PBE gives Ga2Al3P3As2 in #160 (+1.5% isotropic strain within the (0001) plane) a CBM effective mass of 0.11 mₑ.
r2SCAN predicts that Al3InN4 in #139 (+1.2% [001] uniaxial strain) (remark: doubtful) has a direction-averaged hole mass m_h (harmonic mean) of 0.463 mₑ.